compound & space group & system & functional & remark & result \\
\hline
WPd$_7$ & I4/mmm & - & DFT-r2SCAN & - & density of states within about 0.4 eV of the Fermi energy 0.760 states/eV per atom \\
MoCo5 & P-62m & Ir substituting for Co (next to 9 Co and 3 Mo), 1 in 30 & DFT-r2SCAN & doubtful & density of states within about 0.4 eV of the Fermi energy 1.002 states/eV per atom; spin polarization ratio near the Fermi energy -35.30 %; maximum site-projected spin moment 1.640 Bohr magnetons \\
La4AsTe3 & R-3m & - & rMS-RPBEl & - & density of states within about 0.4 eV of the Fermi energy 0.546 states/eV per atom \\
MgTi & P4/nmm & Mn replacing Mg, 1 out of 18 & DFT-PBEsol & - & density of states within about 0.4 eV of the Fermi energy 0.723 states/eV per atom; spin polarization ratio near the Fermi energy -8.21 %; maximum site-projected spin moment 3.595 Bohr magnetons \\
ScAl2B6 & P6/mmm & neutral B vacancy, 54-atom cell & DFT-r2SCAN & - & density of states within about 0.4 eV of the Fermi energy 0.181 states/eV per atom \\
IrPtGe & F$\bar{4}$3m & Cu replacing Pt, 1 out of 8 & vdW-DF-cx & - & density of states within about 0.4 eV of the Fermi energy 0.331 states/eV per atom \\
Ni6Zn2C & Fm-3m & Ag substituting for Zn, 1 in 8 & TPSS & doubtful & density of states within about 0.4 eV of the Fermi energy 0.632 states/eV per atom \\
Zr4HF3 & I-42m & - & DFT-r2SCAN & - & density of states within about 0.4 eV of the Fermi energy 0.612 states/eV per atom \\
Nb$_6$WIr & Amm2 & - & HISS & - & density of states within about 0.4 eV of the Fermi energy 0.539 states/eV per atom \\
Ag$_{11}$CuSn$_3$Sb & Pmm2 & neutral vacant Ag site (site 6 of 6), 32 atoms per supercell & DFT-HSE06 & - & density of states within about 0.4 eV of the Fermi energy 0.247 states/eV per atom \\
Nb$_3$B$_2$ & P4/mbm & Pb replacing Nb (12-fold site), 4.17% Pb-doped & DFT-r2SCAN & - & density of states within about 0.4 eV of the Fermi energy 0.294 states/eV per atom \\
YNbSi & P4/nmm & Ta replacing Nb, 1 out of 8 & DFT-PBEsol & - & density of states within about 0.4 eV of the Fermi energy 0.814 states/eV per atom \\